DFT results

PBE+U gives La4AgFeO8 (Cmmm) an enthalpy of formation of -2.9 eV atom⁻¹.
HSE06@PBE gives Ga4P2AsSb (I-4, No. 82) ((110) plane strained biaxially by +1.6%, remaining dimensions unchanged) a theoretical direct gap Eg,dir of 1.226 eV.
PBEsol predicts that YSc2InN4 (P2/m, No. 10) has a mass density of 5.889 g/cm³, an average distance from each atom to its closest neighbor of 2.274 Å, an a of 5.623 Å, a lattice parameter b of 3.275 Å, a length of lattice vector c of 5.692 Å and a β (conventional cell) of 109.9 deg.
LDA predicts that In2Ga3As3Sb2 (R3m) has an a of 4.202 Å, a length of lattice vector c of 52.13 Å, a mass density of 5.669 g/cm³ and an average distance from each atom to its closest neighbor of 2.546 Å.
HSE06 predicts that RuFeCS (Pmn21, No. 31) has a net magnetic moment μ of 0.6 μB per atom.
PBEsol predicts that ordered Cd0.75Mg0.25Se (R-3m, No. 166) has an enthalpy of formation of -0.7 eV atom⁻¹.
PBE predicts that Ti3AlC2 MAX phase (uniaxially strained by +1% along [11-20]) has a cell volume per atom of 13 Å^3/atom.
PBE predicts that Mg2TiGeO6 (R3, No. 146) (pressure: 10 GPa) has an average electron effective mass of 1.48 m0.
PET-OMat-S (machine-learned potential) gives W3MoO12 (Cm) (-2.4% uniaxial strain along [100]) a cell volume per atom of 14 Å^3/atom.
PBE gives TaP (I41md, No. 109) a single-crystal elastic constant C44 of 115.0 GPa, a Hill-averaged Poisson ratio of 0.255, a longitudinal wave speed cL in a polycrystal of 5.732 km/s, a vt (polycrystal) of 3.285 km/s and a Debye temperature from elastic constants of 432.6 K.
r2SCAN gives Y2Sc2AlN5 (C2/m) a harmonic mean of the directional hole effective masses of 0.426 m0.
PBEsol predicts that Ta2NS (Amm2, No. 38) (uniaxially strained by +1.2% along [010]) has a longest center-to-vertex distance in the N coordination polyhedron of 2.290 Å and a strain averaged over the two transverse directions of -0.310 %.
r²SCAN+D3(BJ)-ATM predicts that Ga2GeSiO7 (Cm, No. 8) has an enthalpy of formation of -2.2 eV atom⁻¹.
PBEsol gives Ba2SnTiO6 (P4/mmm, No. 123) (remark: doubtful) a harmonic mean of the directional hole effective masses of 1.151 m0.
PBE gives Cu2ZnSnS4 (I-42m, No. 121) (uniaxially strained by +1% along [001]) a strain averaged over the two transverse directions of -0.372 %.
PBEsol predicts that Ni2AuPb (Fm-3m) has a DOS near EF (about ±0.2 eV) of 0.611 states/eV per atom and a mean Fermi velocity ⟨vF⟩ of 5.784 10⁵ m/s.